Computed values

We ran DFT-r2SCAN on a Ba₃Ag₄Au₂(010) slab (space group C2/m, #12) (terminated by Ba₃Ag₄Au₂ over Ba₃Ag₄Au₂) and found that its work function Φ is 2.96 eV.
When a LaCr₄Al₈(110) slab (space group I4/mmm, #139) (terminated by half a plane of LaCr₂ over 2 Al) is calculated with DFT-r2SCAN, the work function Φ is 3.33 eV.
When the (20-1) surface of Mn3As2 (space group C2/m) (ending in half a plane of Mn over MnAs) is calculated with DFT-r2SCAN, the work function Φ is 3.92 eV.
We ran DFT-r2SCAN on a Hf₂TiPd₄As₄(10-1) slab (space group Pm, #6) (terminated by half a plane of As over Pd, Pd, As and Pd) and found that its work function Φ is 4.74 eV.
When a Ba₃Ga₂Sb₄(100) slab (space group C2/m, #12) (terminated by Sb over Ga) is calculated with r2SCAN+rVV10, the work function Φ is 4.26 eV.
When a Ba₂Mn₃As₂O₂(001) slab (space group I4/mmm, #139) (terminated by half a plane of Ba over As) is calculated with DFT-r2SCAN, the work function Φ is 1.52 eV.
We ran DFT-r2SCAN on a Cu₃Si(001) slab (space group I4/mmm, #139) (terminated by CuSi over 2 Cu) and found that its work function Φ is 4.85 eV.
We ran DFT-r2SCAN on a TiRhPtIn(001) slab (space group I-4m2, #119) (terminated by TiIn over RhPt) and found that its work function Φ is 4.08 eV.
When a La₃Nb₈O₂₄(20-1) slab (space group C2/m, #12) (terminated by half a plane of O over O) is calculated with DFT-r2SCAN, the work function Φ is 4.91 eV.
When the (110) surface of TmNi4In (space group F-43m) (ending in 2 Ni over TmNi2In) is calculated with DFT-r2SCAN, the work function Φ is 4.12 eV.
When a CaLaSn(101) slab (space group I4/mmm, #139) (terminated by half a plane of Ca over La) is calculated with DFT-r2SCAN, the work function Φ is 2.56 eV.
When a Ti₂AlC MAX phase(0001) slab (space group P6₃/mmc, #194) (terminated by Ti over C) is calculated with DFT-r2SCAN, the work function Φ is 4.73 eV.
When a Ta₃Cr₃C(111) slab (space group Fd-3m, #227) (terminated by 3 Ta over CrC₃) is calculated with DFT-r2SCAN, the work function Φ is 4.17 eV.
When a Ni₂GaO₄(111) slab (space group Fd-3m, #227) (terminated by half a plane of Ni over Ga) is calculated with DFT-r2SCAN, the work function Φ is 4.05 eV.
We ran DFT-r2SCAN on a SrPd₂Ge₂(101) slab (space group I4/mmm, #139) (terminated by half a plane of Sr over Pd) and found that its work function Φ is 2.60 eV.
When a La₁₂MgIn₃(001) slab (space group P4/mmm, #123) (terminated by LaMg over 2 La) is calculated with DFT-r2SCAN, the work function Φ is 2.79 eV.
We ran DFT-r2SCAN on the (001) surface of Y2IrPtSi4 (space group Amm2) (ending in half a plane of Y over Pt) and found that its work function Φ is 2.95 eV.
We ran DFT-r2SCAN on an ordered Ga₀.₇₅Al₀.₂₅(010) slab (space group Cmmm, #65) (terminated by half a plane of GaAl over 2 Ga) and found that its work function Φ is 4.27 eV.
When a SrMg₅Ga₂(100) slab (space group Immm, #71) (terminated by SrMg₅Ga₂ over SrMg₅Ga₂) is calculated with DFT-r2SCAN, the work function Φ is 3.46 eV.
When an ordered SrPt₂Ga₁.₅Al₀.₅(100) slab (space group P-4m2, #115) (terminated by SrPt₂Ga₂ over SrPt₂GaAl) is calculated with DFT-r2SCAN, the work function Φ is 3.63 eV.
We ran DFT-r2SCAN on the (10-11) surface of Zr2VFe3 (space group R-3m) (ending in Zr over Fe) and found that its work function Φ is 3.61 eV.
We ran DFT-r2SCAN on an YbTl(110) slab (space group Pm-3m, #221) (terminated by YbTl over YbTl) and found that its work function Φ is 3.56 eV.
We ran DFT-r2SCAN on an ordered Y₃PSe₁.₅S₀.₅(11-2) slab (space group C2/m, #12) (terminated by Y₆P₂Se₃S over Y₆P₂Se₃S) and found that its work function Φ is 2.56 eV.
We ran DFT-r2SCAN on the (0001) surface of HfRh4Al3 (space group R-3m) (ending in half a plane of Rh over Al, Rh, Al, Rh and Hf) and found that its work function Φ is 4.86 eV.